According to r2SCAN meta-GGA, Fe3Ir (space group Fm-3m) has an enthalpy of formation of -0.16 eV atom⁻¹.

According to r2SCAN meta-GGA, Ni₃Li₅N₃ (space group P6̄2m, No. 189) has an enthalpy of formation of -0.41 eV atom⁻¹.

According to r2SCAN meta-GGA, WYN₂ (space group P1̄, No. 2) has an enthalpy of formation of -1.06 eV atom⁻¹.

At the r2SCAN meta-GGA level, AlCo₃Fe₂ (space group Cmmm, No. 65) shows an enthalpy of formation of -0.33 eV atom⁻¹.

According to r²SCAN+rVV10, MgRb₃H₅ (space group I4/mcm, No. 140) has an enthalpy of formation of -0.32 eV atom⁻¹.

At the r2SCAN meta-GGA level, LaBa₈ (space group I4/mmm, No. 139) shows an enthalpy of formation of 0.05 eV atom⁻¹.

At the vdW-DF-cx level, HfTeS (space group P3m1, No. 156) shows an enthalpy of formation of -1.21 eV atom⁻¹.

At the r2SCAN meta-GGA level, ScSiH (space group Cmcm, No. 63) shows an enthalpy of formation of -0.64 eV atom⁻¹.

At the r²SCAN+rVV10 level, VBO4 (space group I-4) shows an enthalpy of formation of -2.50 eV atom⁻¹.

At the r²SCAN+rVV10 level, CuAu-ordered AlGaAs₂ (space group P4̄m2, No. 115) shows an enthalpy of formation of -0.52 eV atom⁻¹.

According to r2SCAN meta-GGA, IrRu₃ (space group P6₃/mmc, No. 194) has an enthalpy of formation of -0.06 eV atom⁻¹.

At the r2SCAN meta-GGA level, Mo₃InCd₂Se₈ (space group R3̄m, No. 166) shows an enthalpy of formation of -0.57 eV atom⁻¹.